First-principles data

Within r2SCAN, C on Si's site in ZrSiO4 (space group I41/amd) (remark: this charge state isn't settled) is found to have a nearest-neighbour C–O distance, charge state -2 of 1.39 Å and an off-center distance of the C dopant, charge state -2 of 1.24 Å.